We ran LDA on C<sub>7</sub>H<sub>7</sub>ClN<sub>2</sub>O (space group P-1) (remark: doubtful) and found that its effective mass of electrons is 2.53 mₑ.

We ran PBEsol on Ag<sub>2</sub>O<sub>3</sub> (space group Fdd2) (+2% biaxial strain parallel to (100), zero out-of-plane strain) and found that its effective mass of electrons is 0.93 mₑ.

We ran LAK on In<sub>2</sub>GaAlP<sub>4</sub> (space group R3m) (+0.8% (0001) biaxial strain) and found that its effective mass of electrons is 0.18 mₑ.

When Li<sub>2</sub>SrGeS<sub>3</sub>Se (space group Cm) is calculated with WC, the effective mass of electrons is 0.40 mₑ.

When Al<sub>5</sub>As<sub>4</sub>Bi (space group I-4) is calculated with r2SCAN (remark: doubtful), the effective mass of electrons is 0.32 mₑ.

We ran PBEsol on RbGaHf<sub>2</sub>O<sub>6</sub> (space group P4/mmm) and found that its effective mass of electrons is 0.44 mₑ.

We ran PBEsol on Cs2Li2ZrSe4 (space group C222) and found that its effective mass of electrons is 0.99 mₑ.

When C26H10F4S4 (space group P21/c) (at 1.5 GPa) is calculated with r²SCAN+rVV10, the effective mass of electrons is 9.00 mₑ.

When Mg2Cd2ZnTe5 (space group Cm) is calculated with PBEsol, the effective mass of electrons is 0.11 mₑ.

We ran LAK on In<sub>2</sub>NbSbO<sub>8</sub> (space group P2) and found that its effective mass of electrons is 0.40 mₑ.

We ran HSE06 on Pb<sub>2</sub>Zn<sub>2</sub>SSe<sub>3</sub> (space group P3m1) and found that its effective mass of electrons is 0.42 mₑ.

When InGe<sub>3</sub>O<sub>6</sub>H<sub>3</sub> (space group R3m) is calculated with mBJ, the effective mass of electrons is 1.27 mₑ.

When RaAs<sub>2</sub>O<sub>6</sub> (space group P-31m) is calculated with r2SCAN, the effective mass of electrons is 0.41 mₑ.

We ran WC on Cu<sub>2</sub>NbVO<sub>6</sub> (space group R3) (uniaxially strained by -4.5% along [0001], zero transverse strain) (remark: doubtful) and found that its effective mass of electrons is 1.91 mₑ.

When delafossite AgAlO2 (space group R-3m) (+1.5% uniaxial strain along [11-20]) is calculated with LDA, the effective mass of electrons is 0.51 mₑ.

We ran rSCAN on Cs<sub>4</sub>Sr<sub>2</sub>Cl<sub>4</sub>IBr<sub>3</sub> (space group Amm2) and found that its effective mass of electrons is 0.39 mₑ.

We ran r²SCAN+rVV10 on CCl<sub>3</sub>F<sub>3</sub>Si (space group C2/m) and found that its effective mass of electrons is 2.04 mₑ.

We ran r2SCAN on MgCdBeZnS<sub>4</sub> (space group I-4) and found that its effective mass of electrons is 0.26 mₑ.

When C18H4Cl4As4S4 (space group P-1) is calculated with HSE06+D3(BJ), the effective mass of electrons is 2.84 mₑ.

We ran PBEsol+D3 on CO<sub>2</sub>-III (space group Cmce) and found that its effective mass of electrons is 1.61 mₑ.

We ran r2SCAN on BaTiO3 (space group Amm2) (+4.5% shear strain between [010] and [100]) and found that its effective mass of electrons is 0.85 mₑ. As measured, BaTiO3 (P4mm) has an electron mass of 6.5 m_e (n-type).

When PAt3 (space group R-3) is calculated with r²SCAN+D3(BJ) (remark: doubtful), the effective mass of electrons is 0.49 mₑ.

We ran GLLB-SC on Bi<sub>4</sub>P<sub>2</sub>Se<sub>3</sub> (space group P-3m1) and found that its effective mass of electrons is 0.14 mₑ.

We ran r2SCAN on Na<sub>4</sub>K<sub>2</sub>I<sub>5</sub>Cl (space group C2/m) and found that its effective mass of electrons is 0.33 mₑ.

When Sc<sub>2</sub>GeO<sub>5</sub> (space group C2/c) (ε_[010] = +1%, uniaxial) is calculated with r2SCAN, the effective mass of electrons is 0.93 mₑ.

When Rb<sub>2</sub>ZnSnTe<sub>4</sub> (space group I-42m) (ε_[001] = -1%, uniaxial) is calculated with sX-LDA, the effective mass of electrons is 0.35 mₑ.

We ran PBEsol on CrInO4 (space group P-3m1) (on the lattice of MoInO4) (remark: doubtful) and found that its effective mass of electrons is 3.00 mₑ.

We ran HSE06 on CuFeBr<sub>2</sub>I<sub>2</sub> (space group P1) (remark: doubtful) and found that its effective mass of electrons is 7.08 mₑ.

When Sn2SiSSe5 (space group P3m1) is calculated with revTPSS (remark: doubtful: the gap is so narrow that the bands may be inverted), the effective mass of electrons is 0.49 mₑ.

We ran TASK on SnZnSSe (space group P3m1) (+3% biaxial strain in the (0001) plane) (remark: doubtful) and found that its effective mass of electrons is 0.21 mₑ.

When LiVRhTl (space group F-43m) (same cell size and shape as LiTaRhTl) is calculated with r2SCAN (remark: doubtful), the effective mass of electrons is 0.70 mₑ.

We ran LAK on TiSn<sub>3</sub>S<sub>7</sub>Se (space group R3m) (ε_[0001] = -2%, uniaxial) and found that its effective mass of electrons is 0.60 mₑ.